Computed values

With LDA against the same structure relaxed again, we obtain for CO$_2$-V (compare: structure) a total energy in the local density approximation minus that of the lower structure in the attempt's report of 166 meV atom⁻¹.